FeOCl-type hafnium chloronitride, nanosheet, 2 layers thick; optB88-vdW; E_vac − E_VBM: 6.52 eV